We ran r²SCAN on a rock-salt TiN(001) barrier layer of 2 atomic planes between fcc Cu(111) leads (stacking sequence from the bottom, 5:3:5 surface-cell match, coherency strain at most 2.3%, relative azimuthal rotation of close-packed rows between neighbours 14° then 14°, untwinned leads of identical orientation) (remark: an idealized interface) and found that its interlayer spacing (between the TiN and the upper Cu) is 2.41 Å, its shortest N-Cu distance (between the TiN and the upper Cu) is 2.17 Å and its shortest Ti-Cu distance (between the TiN and the upper Cu) is 2.61 Å.